Calculated properties

With r²SCAN, we obtain for the La3Mg2Au3Sn(001) surface [Amm2] (Au-terminated, with 2 Mg beneath) a work function of 3.55 eV.
Calculations on the Ba2ZnO3(001) surface [C2/c] (O-terminated, with Ba beneath, from the bulk band edges) with r²SCAN yield an electron affinity of 0.91 eV.
Experiment gives PtS (P42/mmc) a cohesive energy of 921 kJ/mol (heats of formation), a density of 10.25 g/cm³ (tetragonal, 298 K) and a formation enthalpy of -83.1 kJ/mol, or -0.431 eV/atom (cooperite (B17), 298 K). Calculations on tetragonal PtS with r²SCAN yield an energy above hull of 0.0 meV/atom, a cohesive energy of 4.86 eV/atom, a density of 10.1 g/cm³ and a formation energy with spin-orbit coupling of -0.517 eV/atom.
With HSE, we obtain for N at the O position (N_O) in Sr2MgUO6 [P21/c] (Wyckoff position 4e at (0.18, 0.21, 0.46)) a transition level above valence band (+3/+2) of 0.25 eV, a transition level below conduction band (+3/+2) of 3.79 eV, a transition level above valence band (+2/0) of 1.53 eV, a transition level below conduction band (+2/0) of 2.51 eV, a transition level above valence band (0/-1) of 1.71 eV and a transition level below conduction band (0/-1) of 2.33 eV.
With HSE, we obtain for C26H26Cd2N4O10 [P-1] a computed layer band gap of 4.47 eV.
Calculations on the SrCaZn2F8(101) surface [I-4] (F-terminated, with Zn, F, F and SrF beneath, from the bulk band edges) with HSE yield an electron affinity of 2.31 eV.
Calculations on the (102) surface of Lu2MoO6 [I-42m] (ending in O (out of LuO2) over LuO (out of LuO2) and MoO2, from the bulk band edges) with HSE yield an ionization energy of 7.86 eV.
Calculations on the Zr5Sn3Se(11-22) surface [P63/mcm] (Sn-terminated, with 2 Zr beneath) with r²SCAN yield a surface energy of 1.31 J/m².